{"compound": "the Σ13 (111) twist grain boundary in fcc Ir", "method": "r²SCAN + Landauer transport", "remark": "this method missed its lab check", "resistance–area product (RA) [fΩ m²]": 0.418, "mean probability of electron backscattering at the interface [%]": 44.2, "ballistic Landauer conductance per unit area [×10¹⁵ S/m²]": 1.057}
{"compound": "cubic La3GaBr3", "space_group": "Pm-3m", "system": "r2SCAN lattice parameters and atomic positions", "method": "r²SCAN + Boltzmann transport with a constant mean free path", "remark": "this method missed its lab check; without dispersion, so weakly bound layers or chains may lie too far apart", "apparent Hall density at T = 295 K based on the magnitude of the average RH [×10²² cm⁻³]": 0.573, "295 K Hall mobility per nm of MFP [cm2/V·s]": 2.31}
{"compound": "V_O with added N near the a-HfO2/a-InGa3Zn2O8 interface", "system": "distance from interface 1 into the amorphous HfO2: 2.0 Å", "method": "HISS", "remark": "one site in one model; shallow levels aren't counted; includes a wider rearrangement of the stack", "equilibrium trap charge state with EF at Ev of a-InGa3Zn2O8 [e]": 4, "equilibrium charge state at EF = EC in a-InGa3Zn2O8 [e]": -1}
{"compound": "C2H3N3 binding to [Ga(H2O)6]³⁺ in water (giving [Ga(C2H3N3)(H2O)5]³⁺ + H2O)", "system": "ligand, in any protonation state: 1,2,3-triazole", "method": "r²SCAN-D4/SMD//B3LYP-D4 with 12 explicit outer waters", "remark": "the same calculation in ωB97M-V/SMD missed its lab check; the method's mean absolute error on like measurements is 1.9 log units", "log10 of the complex formation constant at 25 °C": -1.9}
{"compound": "pair of neutral Ru and Pt atoms in vacuum", "system": "lowest unrestricted SCF solution located", "method": "scalar-relativistic r²SCAN", "expectation value of S² at a separation of 1.5 Å": 2.01, "expectation value of S² at a separation of 1.6 Å": 2.01, "expectation value of S² at a separation of 1.8 Å": 6.02, "expectation value of S² at a separation of 2 Å": 6.03, "expectation value of S² at a separation of 2.2 Å": 6.03}
{"compound": "pair of neutral K and Ag atoms in vacuum", "system": "lowest unrestricted SCF solution located", "method": "scalar-relativistic r²SCAN", "remark": "spin-contaminated, so the true ground state's may differ", "net number of unpaired spins at a separation of 0.4 Å": 0.00, "net number of unpaired spins at a separation of 0.45 Å": 0.00}
{"compound": "solid In(iPr-guan)3", "system": "molecular solid crystallizing in P-1, primitive cell containing 2 formula units", "method": "rev-vdW-DF2", "remark": "this method missed its lab check on differences between like compounds; this functional's sublimation energies depend on the pseudopotentials", "ΔE_sub (static, no vibrations) [kJ/mol]": 151.6, "enthalpy of sublimation at 298 K [kJ/mol]": 148.0, "intermolecular cohesive energy (molecules fixed in their crystal conformation) [kJ/mol]": 160.6, "molecular relaxation energy (gas-phase minimum minus isolated molecule at its crystal geometry) [kJ/mol]": -9.0}
{"compound": "HF2⁻-mediated Si–O bond scission in the SiO2 model cluster Si(OSiH3)3-OSiH3 in water", "system": "explicit solvation by 3 further H2O, 1 mol dm⁻³ etchant, by an associative mechanism", "method": "LC-ωPBE-D3(BJ)/SMD//B3LYP-D4", "remark": "this method missed its lab check", "Gibbs free energy of association of the separated reactants into the reactant complex at 25 °C [kJ/mol]": 40.0, "Gibbs energy of activation Δ‡G for TS1 measured from the isolated reactants (formation of the Si-F bond, 25 °C) [kJ/mol]": 62.4, "relative free energy ΔG of the adduct IM1 at 25 °C (separated reactants taken as zero) [kJ/mol]": 43.9, "Gibbs free energy of the second intermediate (adduct) relative to the separated reactants at 25 °C [kJ/mol]": 44.1, "Gibbs free energy of TS3 (Si-O bond cleavage) relative to the separated reactants at 25 °C [kJ/mol]": 60.8, "G_rel of the product complex (25 °C, reference: infinitely separated reactants) [kJ/mol]": 27.6}
{"compound": "the Σ3 (11-1)/(-1-15)[1-10] asymmetric tilt grain boundary in fcc Rh", "method": "GGA-PBEsol", "remark": "not checked against measurements", "W_sep [J/m^2]": 4.00}
{"compound": "α-cristobalite SiO2(101) surface with 4.9 single silanols/nm²", "system": "etch step (*O)3Si(NH2) + HF(g) + H2O(g) → (*O)2SiF(NH2) + *OH + H2O(g) (HF breaking the Si-O back bond, with H2O as the proton's relay), 1.63 nm² supercell", "method": "HSE06-D3(BJ)//r²SCAN+rVV10", "remark": "not checked against measurements; a better way to the gas may need less", "desorption energy of the gas-phase product [eV]": 0.48}
{"compound": "gas-phase dissociative ionization e⁻ + Ga(acac)2 → Ga(acac)⁺ + acac + 2 e⁻", "system": "acac: acetylacetonato", "method": "B2GP-PLYP-D3(BJ)//ωB97X-D3(BJ)", "remark": "not checked against measurements", "thermodynamic threshold energy at 0 K [eV]": 9.92}
{"compound": "dissociative electron ionisation of an isolated AsO(OH)2 molecule giving neutral As(OH)2, O⁺ and 2 outgoing electrons", "method": "CCSD(T)//ωB97X-D3(BJ)", "remark": "not checked against measurements", "thermodynamic threshold energy at 0 K [eV]": 17.14}